Computed values

DFT-r2SCAN run on Fe2Co4GaSi (iron cobalt gallium silicide) [No. 123] finished: formation energy per atom = -0.31 eV atom⁻¹
DFT-r2SCAN run on HfZr2Si2 (hafnium zirconium silicide) [No. 127] finished: formation energy per atom = -0.91 eV atom⁻¹
HSE06+D3 run on Sb3O2F5 [No. 13] finished: formation energy per atom = -2.02 eV atom⁻¹
r²SCAN+rVV10 run on Ag3InF7 (silver indium fluoride) [No. 15] finished: formation energy per atom = -1.78 eV atom⁻¹